Simulation summary

r2SCAN+rVV10 gives cubic magnesium stannide (111)/cubic potassium magnesium fluoride (100) a work per unit area to separate the interface into two free surfaces of 0.678 J/m2, a smallest cross-interface atomic separation of 2.07 Å and an interfacial dipole of 1.23 eV.

r2SCAN+rVV10 predicts that the tellurium dioxide (100) (paratellurite type)/platinum(001) interface (remark: this method failed a lab check: a work of adhesion's change between two substrates) has a reversible work per unit area to separate the interface into two free surfaces of 0.910 J/m2, a W_ad (capped at 2γ_metal) of 0.915 J/m2 and a contact angle (CA) of 129 deg.

r2SCAN+rVV10 predicts that rhombohedral alumina(0001)/hexagonal molybdenum diselenide (0001) has a work per unit area to separate the interface into two free surfaces of 0.410 J/m2, a smallest cross-interface atomic separation of 2.82 Å and an interfacial dipole of 0.420 eV.

r2SCAN+rVV10 predicts that tetragonal niobium arsenide (103)/orthorhombic distrontium germanide (001) (remark: this method failed a lab check: work of separation) has a work per unit area to separate the interface into two free surfaces of 1.56 J/m2.

r2SCAN+rVV10 gives tetragonal Ba2OTe(001)/monoclinic strontium metasilicate (11-1) a work per unit area to separate the interface into two free surfaces of 0.383 J/m2, a smallest cross-interface atomic separation of 2.70 Å and an interfacial dipole of -0.198 eV.

r2SCAN+rVV10 gives fcc actinium(111)/hexagonal magnesium(10-10) a work per unit area to separate the interface into two free surfaces of 1.41 J/m2, a smallest cross-interface atomic separation of 3.32 Å and a junction contact potential of -0.517 eV.

r2SCAN+rVV10 gives the strontium fluoride (110) (fluorite type)/palladium(111) interface (remark: this method failed a lab check: a work of adhesion's change between two substrates) a reversible work per unit area to separate the interface into two free surfaces of 0.570 J/m2, a W_ad (capped at 2γ_metal) of 0.574 J/m2 and a contact angle (CA) of 134 deg.

r2SCAN+rVV10 gives P63/mmc Ti(10-10) on R-3c GaF3(10-14), fit 4 (remark: this method failed a lab check: work of separation) a work per unit area to separate the interface into two free surfaces of 3.52 J/m2.

r2SCAN+rVV10 predicts that Fd-3m YNi2(100) on I41/a CaZnF4(001) (remark: this method failed a lab check: work of separation) has a work per unit area to separate the interface into two free surfaces of 2.88 J/m2.

r2SCAN+rVV10 predicts that monoclinic Pd5B2(201)/cubic tantalum nitride (100) has a work per unit area to separate the interface into two free surfaces of 2.52 J/m2, a smallest cross-interface atomic separation of 2.32 Å and a junction contact potential of 1.75 eV.

r2SCAN+rVV10 predicts that monoclinic SrBi2O4(100)/tetragonal hafnium oxide (001), lattice match 2 has a work per unit area to separate the interface into two free surfaces of 0.663 J/m2, a smallest cross-interface atomic separation of 2.04 Å and an interfacial dipole of -2.44 eV.

r2SCAN+rVV10 predicts that trigonal nickel ditelluride (0001)/orthorhombic SrGa2Te4(110), lattice match 2 (remark: this method failed a lab check: work of separation) has a work per unit area to separate the interface into two free surfaces of 0.349 J/m2.

r2SCAN+rVV10 gives P21/m V2O5(001) on Fd-3m Ge(111) a work per unit area to separate the interface into two free surfaces of 1.29 J/m2, a smallest cross-interface atomic separation of 1.87 Å and an interfacial dipole of 1.93 eV.

r2SCAN+rVV10 predicts that cubic magnesium germanide (110)/cubic cadmium selenide (110), lattice match 2 has a work per unit area to separate the interface into two free surfaces of 0.888 J/m2, a smallest cross-interface atomic separation of 2.52 Å and an interfacial dipole of -0.609 eV.

r2SCAN+rVV10 predicts that B2 TiRe(100)/monoclinic lutetium niobate (110) (remark: this method failed a lab check: work of separation) has a work per unit area to separate the interface into two free surfaces of 1.58 J/m2.

r2SCAN+rVV10 predicts that tetragonal yttrium disilicide (001)/monoclinic tantalum diarsenide (10-1), lattice match 4 has a work per unit area to separate the interface into two free surfaces of 1.31 J/m2, a smallest cross-interface atomic separation of 2.25 Å and a junction contact potential of -0.475 eV.